Simulation summary

Formula  Space group  Case  Theory  Remark  Minimum principal value of the onsite force-constant tensor Φ_ii of the hydrogen atom [eV/Å²]  Middle eigenvalue of the on-site force-constant matrix of H [eV/Å²]  on-site force constant of H along the stiffest direction [eV/Å²]
cubic boron nitride  -  hydrogen dopant on a nitrogen site (H_N), charge -2, H relaxed off the site, like an interstitial beside a vacancy  DFT-r2SCAN  -  3.7  6.7  31.3
cubic boron monoarsenide  -  hydrogen interstitial defect (H_i), neutral, 1 unpaired electron  DFT-HSE06  from a small supercell, whose images affect the defect strongly; rough, as an atom is too loosely held to be harmonic  1.5  1.5  20.7
monoclinic hafnium(IV) oxide  -  hydrogen dopant on an oxygen site (H_O), threefold O site, charge +1  DFT-PBEsol  -  1.8  4.5  6.9
zinc-blende carborundum  -  hydrogen dopant on a carbon site (H_C), neutral, 1 unpaired electron, H relaxed off the site  DFT-PBEsol  from a small supercell, whose images affect the defect strongly  2.5  3.3  6.8
zinc-blende AlAs  F-43m  H on As's site, neutral, H relaxed off the site, like an interstitial beside a vacancy  DFT-r2SCAN  -  1.7  1.9  4.8
zinc-blende gallium(III) antimonide  F-43m, #216  hydrogen dopant on an antimony site (H_Sb), charge -2, H relaxed off the site, like an interstitial beside a vacancy  DFT-r2SCAN  rough, as an atom is too loosely held to be harmonic  0.8  1.7  10.0
zinc-blende GaP  F-43m  interstitial H, charge +1  DFT-PBEsol  rough, as an atom is too loosely held to be harmonic  0.4  0.4  19.0